1. amorphous multicomponent oxide with In, Ga and Zn cations in a mole ratio of 5:1:3, In atom (neighbours O at 2.11, 2.19, 2.21, 2.25, 2.34 and 2.42 Å; nearest metal Ga at 3.03 Å; 4.7 Å from the defect) at an O vacancy (charge +1; the missing O was bonded to 2 In, 1 Ga and 1 Zn; nearest metals Ga at 1.8 Å, Zn at 2.0 Å, In at 2.5 Å, In at 3.0 Å and Ga at 3.5 Å): HSE06 on r²SCAN geometries (remark: a learned potential made the glass; this form is never the stable one in HSE06) integrated s spin density within the atom's PAW sphere 0.001 electrons, p-electron spin moment of the atom within its PAW sphere 0.000 electrons, d spin density integrated over the atom's PAW sphere 0.000 electrons
2. amorphous Ga-Zn mixed oxide with a molar Ga-to-Zn ratio of 1:2, O atom (neighbours Ga at 1.85 Å (which has 3 O), Ga at 1.92 Å (4 O), Ga at 1.94 Å (4 O); 2.56 Å from the defect) at an O vacancy (charge +1; the missing O was bonded to 1 Ga and 2 Zn; nearest metals Zn at 1.6 Å, Ga at 1.8 Å, Zn at 2.4 Å, Ga at 3.2 Å and Zn at 3.4 Å): HSE06 on r²SCAN geometries (remark: a learned potential made the glass; this form is never the stable one in HSE06) integrated s spin density within the atom's PAW sphere 0.006 electrons, p-electron spin moment of the atom within its PAW sphere 0.051 electrons